DFT results

Hg4TeSe3 [Pmn21] | DFT (r2SCAN) | shear modulus: 13 GPa | Young's modulus: 35 GPa